{"formula": "MgAg3Zn2", "sg": "Cmmm", "xc": "r2SCAN meta-GGA", "absorption of a small sphere in water (400 to 700 nm) [μm²/μm³]": 19, "absorption of a small sphere in water (700 to 1350 nm) [μm²/μm³]": 1.1}
{"formula": "Sc4MgRhIr2", "sg": "R-3m", "xc": "r2SCAN meta-GGA", "permittivity at 633 nm (ε1)": -5.2, "permittivity at 633 nm (ε2)": 17}
{"formula": "barium tantalum oxide (BaTa2O6)", "sg": "#55", "xc": "r2SCAN meta-GGA", "bulk modulus [GPa]": 137}
{"formula": "La2Ga3Al5 intermetallic", "sg": "#72", "xc": "r2SCAN meta-GGA", "permittivity at 633 nm (ε1)": -4.2, "permittivity at 633 nm (ε2)": 27}
{"formula": "calcium gold silicide (CaAuSi)", "sg": "#12", "xc": "r2SCAN meta-GGA", "mean Bader charge (Ca) [e]": 1.41, "mean Bader charge (Au) [e]": -1.20, "mean Bader charge (Si) [e]": -0.21}
{"formula": "palladium copper telluride (Pd12Cu6Te)", "sg": "#148", "xc": "r2SCAN meta-GGA", "field gradient Vzz (Cu) [×10²¹ V/m²]": 0.60, "field gradient's asymmetry (Cu)": 0.72, "quadrupole coupling size (Cu) [MHz]": 3.20, "highest NQR line (Cu) [MHz]": 1.73, "field gradient Vzz (Te) [×10²¹ V/m²]": 5.58, "field gradient's asymmetry (Te)": 0.00}
{"formula": "ScCo4Ag intermetallic", "sg": "#216", "xc": "r2SCAN meta-GGA", "magnetisation [T]": 0.89, "spin polarisation at Fermi level [%]": -66}
{"formula": "ScTi4Pt5", "sg": "P4/mmm", "xc": "r2SCAN meta-GGA", "largest spin moment within a sphere [μB]": 0.61}
{"formula": "lanthanum gold silicide (LaAu2Si)", "sg": "#63", "xc": "r2SCAN meta-GGA", "absorption of a small sphere in water (400 to 700 nm) [μm²/μm³]": 15, "absorption of a small sphere in water (700 to 1350 nm) [μm²/μm³]": 6.0}
{"formula": "AgPtTeO6", "sg": "C2/c", "xc": "r2SCAN meta-GGA", "bulk over shear modulus": 2.68, "longitudinal sound speed [km/s]": 4.62, "transverse sound speed [km/s]": 2.31, "mean sound speed [km/s]": 2.59, "Debye temperature [K]": 331, "minimum lattice thermal conductivity [W/(m K)]": 0.95}
{"formula": "Na2TiGeO5", "sg": "P4/nmm", "xc": "r2SCAN meta-GGA", "mean Bader charge (Na) [e]": 0.88, "mean Bader charge (Ti) [e]": 2.28, "mean Bader charge (Ge) [e]": 2.47, "mean Bader charge (O) [e]": -1.30}
{"formula": "VW4Ir5 intermetallic", "sg": "#123", "xc": "r2SCAN meta-GGA", "mean Bader basin volume (V) [Å³]": 9.2, "mean Bader basin volume (W) [Å³]": 13.1, "mean Bader basin volume (Ir) [Å³]": 17.0}
{"formula": "AgZn14Al intermetallic", "sg": "#38", "xc": "r2SCAN meta-GGA", "shear modulus [GPa]": 33.4, "Young's modulus [GPa]": 86.6, "Poisson ratio": 0.29, "density [g/cm³]": 7.37, "hydrostatic bulk modulus [GPa]": 49.3, "universal anisotropy index": 5.1}
{"formula": "C3H7N4Cl", "sg": "#15", "xc": "r2SCAN+rVV10", "electrons per atom (filled shells, Cl 3p)": 5.7, "band centre from the valence band top (filled shells, Cl 3p) [eV]": -0.61}
{"formula": "RhAu2Zn8 intermetallic", "sg": "#12", "xc": "r2SCAN meta-GGA", "nearest neighbours (Zn–Zn) [Å]": 2.54, "nearest neighbours (Rh–Zn) [Å]": 2.55, "nearest neighbours (Au–Zn) [Å]": 2.66}
{"formula": "sodium scandium plutonium bromide (NaScPuBr6)", "sg": "#163", "xc": "r2SCAN+rVV10", "magnetisation [T]": 0.25}
{"formula": "Pd9AgSb2", "sg": "P4/mmm", "xc": "r2SCAN meta-GGA", "permittivity at 633 nm (ε1)": -8.5, "permittivity at 633 nm (ε2)": 27}
{"formula": "thallium osmium bromide (Tl5Os2Br12)", "sg": "#2", "xc": "r2SCAN+rVV10", "magnetisation [T]": 0.015, "spin polarisation at Fermi level [%]": -38}
{"formula": "Tl3TcF7", "sg": "Cm", "xc": "r2SCAN+rVV10", "electron mass (at 2° from c) [m_e]": 26, "electron mass (at 2° from the normal to the bc plane) [m_e]": 29, "electron mass (along b) [m_e]": 33}
{"formula": "BSF", "sg": "#38", "xc": "HSE06 hybrid DFT", "calculated least direct gap [eV]": 3.97, "calculated band gap with spin-orbit coupling [eV]": 3.60}
{"formula": "yttrium hafnium arsenide (Y2HfAs3)", "sg": "#164", "xc": "r2SCAN meta-GGA", "mean Bader charge (Y) [e]": 1.78, "mean Bader charge (Hf) [e]": 1.80, "mean Bader charge (As) [e]": -1.79}
{"formula": "Sc6MgAl5 intermetallic", "sg": "#65", "xc": "r2SCAN meta-GGA", "mean Bader basin volume (Sc) [Å³]": 13.2, "mean Bader basin volume (Mg) [Å³]": 7.8, "mean Bader basin volume (Al) [Å³]": 29.9}
{"formula": "calcium magnesium chromium nitride (CaMg2CrN4)", "sg": "#31", "xc": "r2SCAN meta-GGA", "volume [Å³/atom]": 13}
{"formula": "mercury zinc selenide (HgZnSe2)", "sg": "#122", "xc": "r2SCAN+rVV10", "bulk over shear modulus": 3.00, "longitudinal sound speed [km/s]": 3.55, "transverse sound speed [km/s]": 1.70, "mean sound speed [km/s]": 1.92, "Debye temperature [K]": 194, "minimum lattice thermal conductivity [W/(m K)]": 0.45}